We ran r2SCAN meta-GGA on Cd3Zn3O2Te4 (Cm) and found that its mean atomic volume is 26 Å³ per atom.